DFT results

According to r2SCAN+SOC, the CaPtSn(10$\bar{1}$0) surface [P$\bar{6}$2m] (19.1 Å thin film) has a density of states N(E) averaged over approximately E$_{F}$ ± 0.2 eV of 0.431 states/eV per atom. At the DFT-HSE06 level, the SrPd$_{2}$Al(010) surface [Pmmn] (13.7 Å thin film) (remark: doubtful) shows a density of states N(E) averaged over approximately E$_{F}$ ± 0.2 eV of 0.253 states/eV per atom. At the DFT (LDA) level, Rh$_{5}$Al [Cmmm] shows a density of states N(E) averaged over approximately E$_{F}$ ± 0.2 eV of 1.154 states/eV per atom. According to DFT-PBEsol, the (001) surface plane of Mn$_{3}$Si (trimanganese silicide) [Pmmn] (4.2 Å thin film) (remark: doubtful: the cells may differ in a second way, such as a distortion that only some of them made, so their differences needn't come from the stated change) has a density of states N(E) averaged over approximately E$_{F}$ ± 0.2 eV of 1.113 states/eV per atom, a DOS spin polarization near E$_{F}$ of -21.54 % and a highest spin moment of any atom of 2.712 μB.